At the PBE+D4 level, Ga2Al3As4Sb in R3m, no. 160 (remark: doubtful: it includes the strain energy of another functional's geometry) shows an enthalpy of formation of -0.3 eV atom⁻¹.